Si$_{4}$Ge$_{3}$C [P$\bar{4}$3m, No. 215], biaxially strained by -3% in the (001) plane; r2SCAN+rVV10; density of states at the Fermi level 0.036 states/eV per atom; E$_{strain}$ 21.60 meV atom⁻¹; average in-plane normal stress (+ tensile, − compressive) -6.670 GPa
SnSi$_{11}$ [P$\bar{4}$m2, No. 115], biaxially strained by +2% in the (001) plane; PBE+D2; calculated lowest direct bandgap 0.196 eV
SnSiO$_{4}$ [I4$_{1}$/amd, No. 141]; r2SCAN; calculated bandgap 3.05 eV
ZrHf$_{3}$Se$_{3}$STe$_{4}$ [Cm, No. 8]; PBE+D3(BJ); minimum first-shell distance around S 2.515 angstrom; maximum first-shell S–neighbour separation r$_{max}$ 2.552 angstrom
NbGe [Fm$\bar{3}$m, No. 225]; PBEsol; electronic DOS in a window of about ±0.2 eV centered on the Fermi energy 0.712 states/eV per atom; Fermi velocity averaged over the Fermi surface 4.976 10⁵ m/s
ZrTi$_{2}$S$_{5}$Se [P3m1, No. 156]; PBE+D3(BJ); atomic volume 19.7 Å³/atom
NiCoW$_{2}$ [P4/mmm, No. 123]; PBE (remark: not the ground state; doubtful); Fermi velocity averaged over the Fermi surface 2.833 10⁵ m/s
L21 Co$_{2}$MnGe, external pressure of 8 GPa; r2SCAN; electronic DOS in a window of about ±0.2 eV centered on the Fermi energy 0.284 states/eV per atom; Fermi velocity averaged over the Fermi surface 5.786 10⁵ m/s; degree of spin polarisation around E$_{F}$ 89.49 %; largest on-site spin moment 3.181 Bohr magnetons [measured: Co2MnGe (L21, Fm-3m) at ambient pressure: ordered moment 3.6 μB (for Mn)]